Calculated properties

rhombohedral CsNO3 (space group R32, No. 155); hybrid DFT (HSE06); computed E_g^dir 5.295 eV
triclinic BaB2SiTe6 (space group P1, No. 1); DFT (r2SCAN); mean atomic volume 29.6 Å³/atom
monoclinic Sn3Si2Ge (space group Cm, No. 8); vdW-DF2; computed bandgap energy 0.00 eV
tetragonal Rh2CuAl (space group P4/mmm, No. 123); DFT (PBEsol); elastic Debye temperature θ_D 433.0 K